DFT results

Formula; Space group; System; Functional; Remark; Formation enthalpy [eV atom⁻¹]
orthorhombic MoNi3Cu2Pd2 intermetallic; Pmm2; 1:1 superlattice; HSE06; doubtful: it includes the strain energy of another functional's geometry; 0.2
orthorhombic VPd2 intermetallic; Immm; -; PBEsol; -; -0.3